First-principles data

We ran DFT-r2SCAN on titanium mononitride (TiN) (+2% (111) biaxial strain, out-of-plane dimension fixed) and found that its min. optical phonon freq. at Γ (imag. as negative) is 475.6 cm⁻¹.
We ran SG4 on SrCaPtZn (#216) and found that its min. optical phonon freq. at Γ (imag. as negative) is 58.67 cm⁻¹.
When Mg2Zn3Al (#166) (+1.6% (0001) biaxial strain, out-of-plane dimension fixed) is calculated with DFT-PBEsol, the min. optical phonon freq. at Γ (imag. as negative) is 66.14 cm⁻¹.
We ran HSEsol on SrPdH4 (#71) (+3% [001]/[100] shear strain) and found that its min. optical phonon freq. at Γ (imag. as negative) is 109.5 cm⁻¹.
When Mn2OsAl3 (P4/mmm) is calculated with DFT-r2SCAN (remark: doubtful), the min. optical phonon freq. at Γ (imag. as negative) is 127.8 cm⁻¹.
We ran DFT-PBEsol on B4N3P (Pm) and found that its min. optical phonon freq. at Γ (imag. as negative) is 254.9 cm⁻¹, its ⟨ε∞⟩ is 7.157 and its n∞ (orientational average) is 2.675.
We ran DFT-r2SCAN on Pb2NbO4 (#139) and found that its min. optical phonon freq. at Γ (imag. as negative) is -54.56 cm⁻¹.
We ran DFT-HSE06 on RuPt (P4/mmm) (on the lattice of FePt) and found that its min. optical phonon freq. at Γ (imag. as negative) is 172.4 cm⁻¹.